We ran r2SCAN+rVV10 on SbAlCl6 (C2/m) and found that its calculated energy gap is 3.91 eV. We ran DD-r2SCANH on C6H9N3S2 (P21) (+1.5% biaxial strain in the (001) plane) and found that its calculated energy gap is 4.21 eV. We ran GGA-PBEsol on PdAu3Ga6 (P3m1) (at 12 GPa) and found that its calculated energy gap is 0.00 eV. When Cr2PdTe6 (P-31m) (at 4 GPa) is calculated with r²SCAN, the calculated energy gap is 0.00 eV. When SrHfPb2O6 (P4mm) is calculated with HSE, the calculated energy gap is 1.82 eV. We ran AM05 on SrPdCu4 (P-6m2) (+1.5% biaxial strain in the (0001) plane, other dimensions held) and found that its calculated energy gap is 0.00 eV. We ran HSE06+D3 on C11H13ClN2O (P-1) (+1.5% uniaxial strain along [100]) and found that its calculated energy gap is 4.19 eV. We ran r²SCAN on Mn (manganese metal) (P63/mmc) (at 10 GPa, started as P63/mmc) and found that its calculated energy gap is 0.00 eV. As measured, Mn (β, P4132) at ambient pressure has a band gap of 0 eV (metallic, no gap). When MgK2SiTeSe3 (Cm) is calculated with HSE, the calculated energy gap is 3.08 eV. We ran AM05 on TaVCo3Cu (R3m) and found that its calculated energy gap is 0.00 eV. When C9H5N (P-1) (-1.5% biaxial strain in the (010) plane) is calculated with rVV10, the calculated energy gap is 2.76 eV. We ran SCAN on ordered Hg0.4Mg0.6S0.8Se0.2 (R3m) (+1.5% shear strain between [11-20] and [0001]) and found that its calculated energy gap is 0.80 eV. When Ti3Si4C7 (R3m) (at 4.5 GPa) is calculated with HSE, the calculated energy gap is 1.52 eV. We ran HSE on NbSTe (Cm) and found that its calculated energy gap is 0.00 eV. We ran HSE12s on FeIr6Cu (P4/mmm) (-3.6% uniaxial strain along [110]) and found that its calculated energy gap is 0.00 eV. We ran r2SCAN+SOC on W5Si3 (I4/mcm) (-0.8% biaxial strain in the (110) plane) and found that its calculated energy gap is 0.00 eV. Experiment gives unstrained W5Si3 (I4/mcm) a band gap of 0 eV (a metal, no gap).